With DFT (r2SCAN), we obtain for Pt2MnIn in I4/mmm an absorptive part of the interband relative permittivity at 0.5 eV of 17, an absorptive part of the interband relative permittivity at 0.75 eV of 21, an absorptive part of the interband relative permittivity at 1 eV of 22, an absorptive part of the interband relative permittivity at 1.25 eV of 19, an absorptive part of the interband relative permittivity at 1.5 eV of 18 and an absorptive part of the interband relative permittivity at 2 eV of 16.
With DFT (r2SCAN), we obtain for FeB-type YbCu an absorptive part of the interband relative permittivity at 0.5 eV of 87, an absorptive part of the interband relative permittivity at 0.75 eV of 66, an absorptive part of the interband relative permittivity at 1 eV of 41, an absorptive part of the interband relative permittivity at 1.25 eV of 35, an absorptive part of the interband relative permittivity at 1.5 eV of 24 and an absorptive part of the interband relative permittivity at 2 eV of 14.
With DFT (r2SCAN), we obtain for Tb2RhSi3 in P63/mmc an absorptive part of the interband relative permittivity at 3 eV of 13 and an absorptive part of the interband relative permittivity at 5 eV of 9.5.
With DFT (r2SCAN), we obtain for Nb2Ru5GeB2 in P4/mbm an absorptive part of the interband relative permittivity at 3 eV of 24 and an absorptive part of the interband relative permittivity at 5 eV of 15.
Calculations on HfTi3C4 in Pm-3m with DFT (r2SCAN) yield an absorptive part of the interband relative permittivity at 0.5 eV of 37, an absorptive part of the interband relative permittivity at 0.75 eV of 32, an absorptive part of the interband relative permittivity at 1 eV of 26, an absorptive part of the interband relative permittivity at 1.25 eV of 21, an absorptive part of the interband relative permittivity at 1.5 eV of 18 and an absorptive part of the interband relative permittivity at 2 eV of 17.
Calculations on Au12Zn3In in P4/mmm with DFT (r2SCAN) yield an absorptive part of the interband relative permittivity at 3 eV of 9.5 and an absorptive part of the interband relative permittivity at 5 eV of 4.9.
Calculations on Y4RuCd in F-43m with DFT (r2SCAN) yield an absorptive part of the interband relative permittivity at 3 eV of 13 and an absorptive part of the interband relative permittivity at 5 eV of 4.7.
Calculations on Y2NS in R-3m with DFT (r2SCAN) yield an absorptive part of the interband relative permittivity at 0.5 eV of 0.02, an absorptive part of the interband relative permittivity at 0.75 eV of 14, an absorptive part of the interband relative permittivity at 1 eV of 8.3, an absorptive part of the interband relative permittivity at 1.25 eV of 7.5, an absorptive part of the interband relative permittivity at 1.5 eV of 9.4 and an absorptive part of the interband relative permittivity at 2 eV of 3.0.